Within r2SCAN+rVV10, a surface Ga atom (bonded to 3 O, and to N of the adsorbate; 1.1 Å below the adsorbate-free surface's top heavy atom) beside reacted SiH3(NiPr2) (split into C6H16NSi (on Ga and O) and H (on Zn)) on bare a-InGaZnO4 surface (coverage 0.86 per nm²) (remark: one small patch, and a learned potential made the glass; other products may be lower) is found to have a length of the shortest gallium–oxygen bond of 1.79 Å, a longest Ga-O bond distance of 1.89 Å and a d(Ga–N_ads) of 2.03 Å.